DFT results

| Compound | Symmetry | Method | Result |
|---|---|---|---|
| Ag14Mn2Te9 | No. 2 | r2SCAN+rVV10 | effective mass of holes at 27° to the ac-plane normal 0.18 m₀; effective hole mass along a direction tilted 20° from the normal to the b–c plane 0.77 m₀; hole effective mass at 14° from [011] 1.1 m₀ |
| Ba3(BO3)2 | No. 58 | r2SCAN | m_h* along c 1.6 m₀; hole effective mass along [100] 3.3 m₀; effective mass of holes in the b direction 5.2 m₀ |
| BaCrSn2Cl8 | No. 2 | r2SCAN+U+rVV10 | hole effective mass at 12° from [110] 22 m₀; hole effective mass at 12° from [1−10] 30 m₀ |
| TlRuV2O8 | No. 12 | r2SCAN | hole effective mass at 6 degrees from the crystallographic c direction 1.5 m₀; effective mass of holes in the b direction 6.3 m₀; effective hole mass along a direction tilted 6° from the normal to the b–c plane 21 m₀ |